Calculated properties

r2SCAN meta-GGA predicts that cubic BaScO₃ (space group Pm3̄m) has a formation energy of -3.05 eV per atom. HSE06 hybrid DFT gives monoclinic BaLu₂Si₃O₁₀ (space group P2₁/m) a calculated VBM–CBM gap of 6.58 eV. r2SCAN meta-GGA predicts that orthorhombic Y₅Rh₂Au₂ (space group Cmce) has a Vzz(Rh) of -6.43 ×10²¹ V/m² and an EFG asymmetry parameter η at the Rh site of 0.57. r²SCAN shifted to the HSE06 gap + SOC gives rhombohedral RbNaTlBi (space group R3m) a long-wavelength refractive index of 4.28, an optical permittivity ε_opt of 18.3, an optical constant n at 589 nm of 3.11, a double refraction at long wavelengths of 1.294, a birefringence (λ = 589 nm) of 0.302 and an optical absorption edge at 1 μm⁻¹ (direct transitions only) of 0.45 eV.